First-principles data

According to GFN1-xTB (tight binding), titanium(IV) oxide(B) (-0.5% [100] uniaxial strain) (remark: doubtful) has a me* of 2.42 m0. Experimentally, unstrained TiO2 (anatase, I41/amd) has an electron mass of 1 m_e (smallest effective mass, slightly oxygen-deficient).

At the DFT (r2SCAN) level, BaCa2CdSi2O8 (P-3m1, #164) (using the BaCa2MgSi2O8 cell parameters) shows a me* of 0.44 m0.

According to GLLB-SC, sodium lithium zinc telluride (NaLiZnTe2) (P3m1, #156) ((0001) in-plane biaxial strain of +1.5%) has a me* of 0.14 m0.

At the GAM level, Ge7Se6Te (C2/m) shows a me* of 0.27 m0.